Calculated properties

[optB88-vdW] Ti3Ta3Al2C4 (P-3m1): near-Fermi-level density of states (DOS, window half-width ≈ 0.4 eV) = 0.315 states/eV per atom
[LAK] CeIrGa3 (Fmm2): near-Fermi-level density of states (DOS, window half-width ≈ 0.4 eV) = 1.210 states/eV per atom
[r²SCAN+D4] In3GaSb2As6 (P3m1): near-Fermi-level density of states (DOS, window half-width ≈ 0.4 eV) = 0.152 states/eV per atom
[r²SCAN+rVV10] NbMoRuNi (P-1): near-Fermi-level density of states (DOS, window half-width ≈ 0.4 eV) = 0.748 states/eV per atom
[HSE06 hybrid DFT] Rh6CuNiAl4 (I4/mmm), -1.5% biaxial strain in the (100) plane: near-Fermi-level density of states (DOS, window half-width ≈ 0.4 eV) = 0.276 states/eV per atom, degree of spin polarisation around EF = -6.85 %, maximum spin magnetic moment on a single atom = 1.374 μ_B, strain energy = 7.438 meV atom⁻¹, direction-averaged in-plane stress σip (positive for tension) = -6.404 GPa
[r²SCAN+D3(BJ)-ATM] MgPt3Se8 (R-3m): near-Fermi-level density of states (DOS, window half-width ≈ 0.4 eV) = 0.442 states/eV per atom
[DFT (PBEsol)] Sc6Si2GeSe3 (C2/m): near-Fermi-level density of states (DOS, window half-width ≈ 0.4 eV) = 0.304 states/eV per atom, Voigt–Reuss–Hill shear modulus = 43.88 GPa, Young's modulus E in the Hill approximation = 111.8 GPa, highest zone-center phonon frequency of the computed cell = 346.5 cm^-1, mixing enthalpy with respect to R-3m Sc2GeSe and R-3m Sc2SiSe = 0.001 meV atom⁻¹, Voigt-Reuss-Hill Poisson ratio ν_VRH = 0.274
[rVV10] Fe2InB2 (Cmmm): near-Fermi-level density of states (DOS, window half-width ≈ 0.4 eV) = 0.445 states/eV per atom, maximum spin magnetic moment on a single atom = 1.139 μ_B